First-principles data

At the GGA-PBEsol level, ordered Hg0.4Mg0.2Zn0.4S0.4Te0.6 [Pm, #6] shows a formation energy of -0.40 eV atom⁻¹.

According to GGA-PBEsol, a neutral v_Al center (site 2 of 2) in C14 zirconium dialuminide (36-atom cell) has a density of states N(E) averaged over approximately EF ± 0.4 eV of 0.509 states/eV per atom.

According to GGA-PBEsol, PdSn4 [Ccce] (remark: doubtful) has a density of states N(E) averaged over approximately EF ± 0.4 eV of 0.434 states/eV per atom.

At the GGA-PBE level, SrSn3 [Pm-3m, #221] (remark: doubtful) shows a density of states N(E) averaged over approximately EF ± 0.4 eV of 0.487 states/eV per atom.

At the LDA level, an As_Se center in a sheet of iron monoselenide (FeSe) (12.5% As) (remark: doubtful) shows a workfunction of 4.43 eV.

According to r2SCAN+D4, a neutral As vacancy (next to 1 Ga and 3 In) in InGa5As2Sb4 [P3m1] (36-atom cell, from the pure elements) (remark: doubtful: it includes the strain energy of another functional's geometry) has a formation energy of 2.79 eV.

At the PET-OMAD-S (machine-learned potential) level, Cu2NI [C2] shows an average volume per atom of 19.3 Å³ per atom.

According to TPSS, MnCrFe8B4Si2 [I4/m, #87] (remark: doubtful: it includes the strain energy of another functional's geometry) has a formation energy of -0.37 eV atom⁻¹.

According to GGA-PBEsol, Si5Ge2CSn2 [Imm2, #44] has a ρ of 4.275 g/cm3, a mean nearest-neighbour (NN) spacing of 2.318 Å, a lattice parameter along the a axis of 3.856 Å, a unit cell dimension b of 3.866 Å, a c-axis lattice parameter of 27.89 Å and an average nearest-neighbor distance around Ge (CN = 4) of 2.405 Å.

According to PBE+D3(BJ), a nanosheet of ordered Bi2S0.5Se0.5Te2 [C2/m, #12] (1 layer) has a cleavage energy of 0.42 J/m².

At the r²SCAN level, the (110) surface of SnSiO4 [C2221] (10.2 Å film) shows a surface energy per unit area of 0.55 J/m².

At the r²SCAN level, TiVO4 [Cm, #8] shows a lattice parameter along the a axis of 12.08 Å, a unit cell dimension b of 3.743 Å, a c-axis lattice parameter of 6.463 Å, a ρ of 3.858 g/cm3, a mean nearest-neighbour (NN) spacing of 1.820 Å and a conventional-cell β of 106.4 °.